crystal & symmetry & case & method & heat of formation [eV atom⁻¹] & measured \\
\hline
CuMn6(P3O10)(P2O7)2 & P2_1/m & - & r2SCANh & -2.33 & - \\
Ca3Sb2O & Cmcm & - & r2SCAN+rVV10 & -1.76 & - \\
Al35IrN36 & P3m1 & - & r²SCAN & -1.52 & - \\
SnSb2Te4 & R-3m & - & r2SCAN+rVV10 & -0.18 & formation enthalpy = -140.4 kJ/mol, or -0.2079 eV/atom (298 K, EMF) \\
ZnZrNb2O8 & C2/c & - & r²SCAN & -2.92 & - \\
Sn15CH64 & P1 & - & rev-vdW-DF2 & 0.24 & - \\
Sr2CuTeO6 & I4/m & - & r2SCAN+U+rVV10 & -2.14 & - \\
LiIn2AsTe2 & I-4m2 & treated as non-magnetic & r²SCAN & -0.64 & - \\
Nd2TeS2 & P-3m1 & - & HSE06+D3 & -2.19 & - \\
Zn2TeSe & P-4m2 & - & HSE06+D3 & -0.66 & - \\
CdGa4Sb4Se & R3m & - & r2SCAN+rVV10 & -0.30 & - \\
BaMg4Ga2 & Cmmm & - & r²SCAN & -0.27 & - \\